Calculated properties

crystal  case  functional  remark  Gibbs free energy of the product complex relative to the separated reactants at 25 °C [kJ mol⁻¹]
H₃O⁺-mediated Si–N hydrolysis in the SiN_x cluster model Si(NHSiH₃)₂(NH₂)-NHSiH₃ in aqueous acid  explicit solvation by 3 further H2O, 1 mol dm⁻³ etchant, by an associative mechanism  ωB97M-V/C-PCM//B3LYP-D4  this method missed its lab check  -62.9
aqueous Ga-O scission with H₃PO₄ as the etching species (GaF₂(H₂O)-OGa(OH)₂(H₂O) cluster for Ga₂O₃)  3 additional explicit water molecules, 1 M etchant, pathway in which the metal first binds the incoming group  ωB97M-V/SMD//B3LYP-D4  this method missed its lab check; includes the metal's uptake of water; the metal may hold too few waters; forms with a further bridge, which can be much lower, were left out  -20.4
aqueous-phase F⁻ attack that cleaves the Si–N bond of the SiN_x model cluster SiF₃-NHSiH₃  1 further explicit water, etchant at 1 mol/L, associative path  ωB97M-V/SMD//B3LYP-D4  this method missed its lab check; with so few waters the separated reactants lie too high, so the etchant seems too reactive  -90.8
H₃PO₄-mediated Ge–O bond cleavage of GeH₃-OH in water  explicit solvation by 3 further H2O, 1 mol dm⁻³ etchant, by an associative mechanism  r²SCAN-D4/SMD//B3LYP-D4  this method missed its lab check; a structure keeps a stray imaginary mode  -7.0
Si–Ge bond cleavage in SiH₂(GeH₃)-GeH₃ (a cluster model of SiGe) by F⁻ in aqueous solution  explicit solvation by 3 further H2O, 1 mol dm⁻³ etchant, by an associative mechanism  ωB97M-V/SMD//B3LYP-D4  this method missed its lab check  -17.1
Zr–N bond breaking by HF₂⁻(aq) in the Zr(OH)₃-NH₂ cluster model of an oxidized Zr nitride surface  3 additional explicit water molecules, 1 M etchant, pathway in which the metal first binds the incoming group  PBE0-D3(BJ)/SMD//B3LYP-D4  this method missed its lab check; includes the metal's uptake of water; the metal may hold too few waters  -128.3
the aqueous cleavage of the Si-Si bond of Si(SiH3)2(OH)-SiH3 (a cluster model of silicon) by OH⁻  1 further explicit water, etchant at 1 mol/L, associative path  PBE0-D3(BJ)/SMD//B3LYP-D4  this method missed its lab check; with so few waters the separated reactants lie too high, so the etchant seems too reactive  -88.0
Si-Si bond hydrolysis (Si cluster model: Si(OH)₃-SiH₃, assisting ion: F⁻, solvent: water)  explicit solvation by 3 further H2O, 1 mol dm⁻³ etchant, by an associative mechanism  LC-ωPBE-D3(BJ)/SMD//B3LYP-D4  this method missed its lab check  -92.8
aqueous reaction Zr(OH)₃-OSi(OH)₃ + F⁻ (Zr–O cleavage, Zr silicate cluster model)  3 additional explicit water molecules, 1 M etchant, pathway in which the metal first binds the incoming group  ωB97M-V/SMD//B3LYP-D4  this method missed its lab check; includes the metal's uptake of water; the metal may hold too few waters; forms with a further bridge, which can be much lower, were left out  -18.8
aqueous cleavage of the Si-O bond of Si(CH2SiH3)(OH)2-OSiH3 (a cluster model of a low-k film or a silane's monolayer) by H3PO4  explicit solvation by 3 further H2O, 1 mol dm⁻³ etchant, by an associative mechanism  ωB97M-V/C-PCM//B3LYP-D4  this method missed its lab check  19.2
Si–N bond cleavage by aqueous OH⁻ in the silicon nitride cluster model Si(NH₂)F₂-NHSiH₃  explicit solvation by 3 further H2O, 1 mol dm⁻³ etchant, by an associative mechanism  r²SCAN-D4/SMD//B3LYP-D4  this method missed its lab check  -64.7
aqueous Si-N scission with H₃PO₄ as the etching species (Si(NH₂)₃-NHBH₂ cluster for SiBN)  explicit solvation by 3 further H2O, 1 mol dm⁻³ etchant, by an associative mechanism  ωB97M-V/SMD//B3LYP-D4  this method missed its lab check  -47.3
aqueous Y-O scission with H₃PO₄ as the etching species (Y(OH)F(H₂O)-OY(OH)₂(H₂O) cluster for Y₂O₃)  3 additional explicit water molecules, 1 M etchant, pathway in which the metal first binds the incoming group  r²SCAN-D4/SMD//B3LYP-D4  this method missed its lab check; includes the metal's uptake of water; the metal may hold too few waters; forms with a further bridge, which can be much lower, were left out  -146.4
aqueous Si-Ge scission with HF as the etching species (SiF₃-GeH₃ cluster for SiGe)  explicit solvation by 3 further H2O, 1 mol dm⁻³ etchant, by an associative mechanism  DLPNO-CCSD(T)/CBS//B3LYP-D4 plus ωB97M-V/SMD solvation  this method missed its lab check  -77.3
H₃O⁺-assisted hydrolysis of Si(NH₂)₃–N(CH₃)₂ (a cluster mimicking SiCN) at the Si–N bond in water  explicit solvation by 3 further H2O, 1 mol dm⁻³ etchant, by an associative mechanism  ωB97M-V/C-PCM//B3LYP-D4  this method missed its lab check  -137.2
aqueous-phase Si–O bond scission in the SiO₂ model cluster Si(OSiH₃)₂(OH)-OSiH₃ by H2O with the assistance of H₂PO₄⁻  explicit solvation by 3 further H2O, 1 mol dm⁻³ etchant, by an associative mechanism  PBE0-D3(BJ)/SMD//B3LYP-D4  this method missed its lab check  20.5